{"compound": "Ba2TaZrO6", "space_group": "P4/mmm", "method": "DFT-r2SCAN", "density of states within about 0.2 eV of the Fermi energy [states/eV per atom]": 0.195}